Computed values

Ag$_2$RuLa$_3$ in No. 71 by r²SCAN => width of hyperbolic range 0.00 eV, mean interband ε2 from 800 to 2500 nm 30
FeLiNaCl$_4$ in No. 74 by r²SCAN+U => volume 22 Å³/atom
TiMoC2 in R3m by r²SCAN => reflectance (450 nm) 48 %, reflectance (550 nm) 54 %, reflectance (633 nm) 61 %, reflectance (650 nm) 61 %
C$_{17}$H$_{19}$ClN$_2$O in No. 2 by r²SCAN+rVV10 => nearest neighbours (H–O) 1.02 Å, nearest neighbours (C–H) 1.08 Å, nearest neighbours (N–N) 1.27 Å, nearest neighbours (C–O) 1.33 Å, nearest neighbours (C–C) 1.38 Å, nearest neighbours (C–N) 1.38 Å
MoO$_5$P in No. 9 by r²SCAN+U => gap slope with pressure -18.7 meV/GPa, calculated gap slope with log volume 0.96 eV, log moment slope with log volume 0.05, hydrostatic bulk modulus 51.2 GPa
C$_2$H$_8$Cl$_2$CoN$_4$S$_2$ in No. 9 by r²SCAN+rVV10 => calculated least direct gap 1.77 eV
ReBaLi$_3$N$_3$ in No. 148 by HSE06 => calculated least direct gap 1.58 eV, calculated band gap with spin-orbit coupling 1.39 eV, calculated least direct gap with spin-orbit coupling 1.54 eV
Pr2InGe2 in P4/mbm by r²SCAN (remark: metallic, and in good metals electrons carry most of the heat) => electronic thermal conductivity by Wiedemann Franz at 300 K 14 W/(m K), bulk over shear modulus 1.78, longitudinal sound speed 4.02 km/s, transverse sound speed 2.28 km/s, mean sound speed 2.53 km/s, Debye temperature 257 K, minimum lattice thermal conductivity 0.55 W/(m K)
AuPd$_3$O$_6$ in No. 65 by r²SCAN => absorption of a small sphere in water (400 to 700 nm) 16 μm²/μm³, absorption of a small sphere in water (700 to 1350 nm) 5.0 μm²/μm³
InCuPt$_2$ in No. 123 by r²SCAN => elastic constant (C11) 258 GPa, elastic constant (C12) 150 GPa, elastic constant (C13) 161 GPa, elastic constant (C33) 250 GPa, elastic constant (C44) 80.9 GPa, elastic constant (C66) 97.3 GPa
SnSc$_5$Ge$_2$ in No. 140 by r²SCAN => electrons outside the atoms per formula unit 0.26
Lu$_3$GdS$_6$ in No. 11 by r²SCAN => energy of formation -2.3 eV/atom
MnNiRhGe in I-4m2 by r²SCAN => states at the Fermi level 0.38 per eV per atom
AgYLa$_2$S$_5$ in No. 36 by r²SCAN => gap slope with pressure -37.0 meV/GPa, calculated gap slope with log volume 2.80 eV, calculated least direct gap slope with log volume 2.67 eV, hydrostatic bulk modulus 75.7 GPa
Ga$_4$Pd$_3$IrY$_2$ in No. 115 by r²SCAN => states at the Fermi level 0.56 per eV per atom
Mg3Pd12Pt in P4/mmm by r²SCAN => nearest neighbours (Mg–Pd) 2.76 Å, nearest neighbours (Pd–Pd) 2.76 Å, nearest neighbours (Pd–Pt) 2.76 Å